First-principles data

Compound & Symmetry & Theory & Result \\
\hline
Bi$_{2}$TeSe$_{2}$ & Immm & r²SCAN+rVV10 & average net Bader charge per Bi atom 1.07 e; average net Bader charge per Te atom -0.64 e; average net Bader charge per Se atom -0.75 e \\
Ta$_{5}$Ru$_{6}$Sn & P2/m & r²SCAN & average net Bader charge per Ta atom 1.23 e; average net Bader charge per Ru atom -1.10 e; average net Bader charge per Sn atom 0.41 e \\
Ni$_{2}$ZrSi & Cmcm & r²SCAN & average net Bader charge per Ni atom -0.69 e; average net Bader charge per Zr atom 1.65 e; average net Bader charge per Si atom -0.26 e \\
Ti$_{2}$Nb$_{6}$Rh & C2/m & r²SCAN & average net Bader charge per Ti atom 0.99 e; average net Bader charge per Nb atom -0.04 e; average net Bader charge per Rh atom -1.73 e \\
Y$_{4}$Pd$_{2}$Cu & R$\bar{3}$m & r²SCAN & average net Bader charge per Y atom 1.52 e; average net Bader charge per Pd atom -2.36 e; average net Bader charge per Cu atom -1.36 e \\
La$_{4}$GeSi$_{3}$ & Pmm2 & r²SCAN & average net Bader charge per La atom 1.21 e; average net Bader charge per Ge atom -1.26 e; average net Bader charge per Si atom -1.19 e \\
La5Mg4Sn & P4/mmm & r²SCAN & average net Bader charge per La atom 0.81 e; average net Bader charge per Mg atom -0.62 e; average net Bader charge per Sn atom -1.55 e \\
VCrCo$_{2}$ & P4/mmm & r²SCAN & average net Bader charge per V atom 0.98 e; average net Bader charge per Cr atom 0.57 e; average net Bader charge per Co atom -0.78 e \\
Mg$_{5}$TiRh$_{6}$ & Cmmm & r²SCAN & average net Bader charge per Mg atom 1.58 e; average net Bader charge per Ti atom 1.52 e; average net Bader charge per Rh atom -1.57 e \\
In$_{7}$Cl$_{9}$ & Pa$\bar{3}$ & r²SCAN+rVV10 & average net Bader charge per In atom 0.92 e; average net Bader charge per Cl atom -0.71 e \\
Y$_{4}$Pd$_{2}$Ga$_{5}$ & P2/m & r²SCAN & average net Bader charge per Y atom 1.62 e; average net Bader charge per Pd atom -1.32 e; average net Bader charge per Ga atom -0.77 e \\
Na$_{2}$BaTiO$_{4}$ & I$\bar{4}$2m & r²SCAN & average net Bader charge per Na atom 0.86 e; average net Bader charge per Ba atom 1.57 e; average net Bader charge per Ti atom 2.18 e; average net Bader charge per O atom -1.37 e \\